Within rev-vdW-DF2, O* on clean Ti(0001) (surface concentration 0.84E14 cm-2) (remark: the program warned about an electronic state) is found to have a minimum O-Ti distance between adsorbate O and surface Ti of 1.93 Å.